DFT-PBE run on Cu₂InGaS₄ (#82), neutral indium vacancy (VIn), 32-atom supercell, elemental reference states finished: defect formation energy = 2.58 eV
DFT-PBEsol run on NbW₂ (100) surface (#69), film thickness 6.4 Å finished: calculated Eg = 0.00 eV
DFT-PBE run on β-Si3N4 (P63/m), neutral Si vacancy, 28-atom cell finished: net spin magnetic moment per cell = 3.936 μ_B, maximum local spin moment = 0.647 μ_B
DFT-r2SCAN run on LaCrAsS (P4/nmm), neutral La vacancy, 32-atom cell finished: electronic DOS in a window of about ±0.4 eV centered on the Fermi energy = 0.360 states/eV per atom, net spin magnetic moment per cell = 0.001 μ_B, maximum local spin moment = 3.150 μ_B